| Crystal | System | Theory | Remark | Result |
|---|---|---|---|---|
| amorphous ternary oxide containing indium and zinc in a mole ratio of 5 to 1 | In atom (bonded to 6 O; to 5 O without the defect; 2.74 Å from the defect) at interstitial H (charge -1; as a hydroxyl; nearest metals In at 2.7 Å, In at 2.7 Å, In at 2.9 Å, In at 3.3 Å and In at 3.3 Å) | HSE06 on r²SCAN geometries | such values missed their lab check, which had only other elements; a learned potential made the glass; metals trap two of the electrons, and in HSE06 such forms are almost never as stable as charge +1; includes a lasting rearrangement of the glass | C_Q (e²qQ/h) of ¹¹⁵In -284 MHz |
| amorphous In2O3 | In atom (with a share of the trapped electrons; neighbours O at 2.18, 2.25, 2.25 and 2.26 Å; nearest metal In at 3.08 Å; 1.91 Å from the defect) at an O vacancy with one H 3.8 Å away (charge -1; as H on metal; the missing O was bonded to 3 In; the metals nearest to the vacant site are In at 1.8 Å, In at 1.9 Å, In at 2.2 Å, In at 3.5 Å and In at 3.5 Å) | r2SCAN meta-GGA | such values missed their lab check, which had only other elements; a learned potential made the glass; it may ionize in a larger cell; metals trap two of the electrons, and in HSE06 such forms are almost never as stable as charge +1; the sign means little, as η is near 1 | C_Q (e²qQ/h) of ¹¹⁵In 208 MHz; ηQ 0.87 |
| amorphous ternary oxide containing indium and zinc in a mole ratio of 2 to 1 | In atom (bonded to 5 O; 2.57 Å from the defect) at an O vacancy holding one H (charge +1; as H on metal; the missing O was bonded to 2 In and 1 Zn; nearest metals Zn at 1.8 Å, In at 2.1 Å, In at 2.6 Å, In at 3.7 Å and Zn at 3.8 Å) | HSE06 on r²SCAN geometries | such values missed their lab check, which had only other elements; a learned potential made the glass; includes a lasting rearrangement of the glass | C_Q (e²qQ/h) of ¹¹⁵In 295 MHz |
| amorphous ternary oxide containing indium and gallium in a mole ratio of 3 to 1 | In atom (bonded to 6 O; 3.90 Å from the defect) at interstitial H (charge +1; as a hydroxyl; nearest metals In at 2.7 Å, In at 2.7 Å, In at 2.8 Å, Ga at 3.1 Å and In at 3.5 Å) | LAK on r²SCAN geometries | such values missed their lab check, which had only other elements; a learned potential made the glass | C_Q (e²qQ/h) of ¹¹⁵In -211 MHz |
| non-crystalline In–Ga–Zn oxide with [In]:[Ga]:[Zn] = 3:1:1 | In atom (bonded to 5 O; 3.48 Å from the defect) at an O vacancy holding two H (charge 0; as two H on metals; the missing O was bonded to 2 In and 1 Ga; nearest metals In at 1.8 Å, Ga at 2.0 Å, In at 2.9 Å, Zn at 3.1 Å and In at 3.3 Å) | HSE06 on r²SCAN geometries | such values missed their lab check, which had only other elements; a learned potential made the glass; includes a lasting rearrangement of the glass | C_Q (e²qQ/h) of ¹¹⁵In -222 MHz |
| amorphous ternary oxide containing indium and gallium in a mole ratio of 2 to 1 | In atom (bonded to 5 O at 2.07 to 2.34 Å), sample 6, generated by quenching, no defect introduced | r²SCAN with semicore states | such values missed their lab check, which had only other elements; a learned potential made the glass | C_Q (e²qQ/h) of ¹¹⁵In -135 MHz |
| amorphous In-Ga-Zn oxide (In:Ga:Zn = 4:1:1) | In atom (neighbours O at 2.08, 2.08, 2.12, 2.13 and 2.34 Å; nearest metal In at 2.94 Å; 2.32 Å from the defect) at an O vacancy (charge +2; the missing O was bonded to 3 In; nearest metals In at 2.3 Å, In at 2.4 Å, In at 2.8 Å, In at 3.6 Å and In at 3.6 Å) | r2SCAN meta-GGA | such values missed their lab check, which had only other elements; a learned potential made the glass; includes a lasting rearrangement of the glass | C_Q (e²qQ/h) of ¹¹⁵In 277 MHz; ηQ 0.06 |
| amorphous In-Ga oxide (In:Ga = 1:1) | In atom (bonded to 5 O and 1 H; to 5 O without the defect; 2.14 Å from the defect) at interstitial H (charge -1; as H on metal; nearest metals Ga at 1.8 Å, In at 2.1 Å, In at 2.3 Å, In at 3.0 Å and Ga at 3.3 Å) | r2SCAN meta-GGA | such values missed their lab check, which had only other elements; a learned potential made the glass; usually not the lowest form at this charge | C_Q (e²qQ/h) of ¹¹⁵In -162 MHz; ηQ 0.71 |
| non-crystalline In–Ga–Zn oxide with [In]:[Ga]:[Zn] = 2:3:1 | In atom (neighbours O at 2.01, 2.05, 2.05 and 2.14 Å; nearest metal Ga at 3.25 Å; 2.36 Å from the defect) at an O vacancy (charge +2; the missing O was bonded to 3 In; nearest metals In at 2.2 Å, In at 2.4 Å, In at 2.7 Å, Ga at 2.8 Å and Zn at 3.3 Å) | LAK on r²SCAN geometries | such values missed their lab check, which had only other elements; a learned potential made the glass | C_Q (e²qQ/h) of ¹¹⁵In 294 MHz; ηQ 0.42 |